Calculated properties

| formula | space group | functional | refractive index | birefringence | observed |
|---|---|---|---|---|---|
| CaNb<sub>2</sub>O<sub>6</sub> | #12 | r²SCAN+U, of the electrons alone, at long wavelengths | 1.990 | 0.194 | CaNb2O6 (fersmite, Pbcn): refractive index 2.1 (single crystal, middle principal value) |
| MnSb<sub>2</sub>S<sub>4</sub> | #166 | PBEsol+U, on the structure from r²SCAN+rVV10, of the electrons alone, at long wavelengths | 3.646 | 0.810 | - |